Computed values

Formula	Space group	Theory	Remark	Result	measured
AlTh2SiN5	Ima2	DFT (r2SCAN)	without LO-TO splitting	highest zone-center phonon frequency 1016 cm-1	-
BaCu2S2	Pnma	DD-r²SCANH with spin-orbit coupling	-	calculated band gap 2.13 eV	band gap 2.3 eV (α)
Re2Sr2O3N3	R-3m	DFT (r2SCAN)	-	least plasma energy over polarisations 2.98 eV; share of sunlight that a flat surface absorbs 45 %; plasmonic quality −ε1/ε2 at 633 nm 0.00; reflectance at 633 nm 47 %	-
NaRbTe	Pnma	r²SCAN+rVV10	-	volume 35.4 Å³/atom	-